Task: estimate the DFT-PBEsol result for Nb2GaC MAX phase (uniaxial [11-20] strain of +0.8%).
Answer: cell volume per atom 14.2 Å^3/atom

Q: What does DFT-PBEsol give for Ge (P43212) (+1% biaxial strain in the (001) plane)?
A: The strain energy per atom is 1.904 meV atom⁻¹ and the average in-plane normal stress (+ tensile, − compressive) is 1.485 GPa.

Q: What does PET-MAD-S 1.6 (machine-learned potential) give for MgSn2CdTe4 (P2/m, monoclinic)?
A: The cell volume per atom is 29.9 Å^3/atom.

Task: estimate the DFT-PBEsol result for Au2ZnO4 (Fd-3m, cubic).
Answer: cell volume per atom 12.8 Å^3/atom

Task: estimate the MACE-MPA-0 (machine-learned potential) result for NbSeS (P-3m1, trigonal) (P-3m1-type order, 12% pairs of dissimilar atoms) (remark: doubtful: it includes the strain energy of another functional's geometry).
Answer: relative energy vs. the P-3m1 ordering with 25% heteroatomic pairs 4.722 meV atom⁻¹

Q: What does RS-DDH give for C28H16N2 (C2/c)?
A: The computed electronic band gap is 2.89 eV.

Q: What does DD-RSH-CAM give for C6Cl4S6Ru2 (C2/m, monoclinic) (under 2 GPa)?
A: The computed electronic band gap is 3.77 eV.

Task: estimate the PET-MAD-S 1.6 (machine-learned potential) result for Au3Ag4Cu2Sn3 (P3m1).
Answer: ΔE_f 0.15 eV/atom